{"formula": "MgPo(1 1 0)", "sg": "F-43m, No. 216", "xc": "r²SCAN+rVV10", "electron affinity (semilocal DFT) [eV]": 3.93, "ionization energy (IE) calculated with a semilocal XC functional [eV]": 5.67}
{"formula": "CaSi2O5(1 0 0)", "sg": "P21/c, No. 14", "xc": "r²SCAN+rVV10", "remark": "about 3.3 eV more on a face of like energy", "electron affinity (semilocal DFT) [eV]": -1.03, "ionization energy (IE) calculated with a semilocal XC functional [eV]": 4.63}
{"formula": "ZnTcO3F3(11-20)", "sg": "R3, No. 146", "xc": "r²SCAN+rVV10", "electron affinity (semilocal DFT) [eV]": 6.41, "ionization energy (IE) calculated with a semilocal XC functional [eV]": 9.10}
{"formula": "LaAsO4(1 0 0)", "sg": "I41/amd, No. 141", "xc": "r2SCAN", "electron affinity (semilocal DFT) [eV]": 2.88, "ionization energy (IE) calculated with a semilocal XC functional [eV]": 7.80}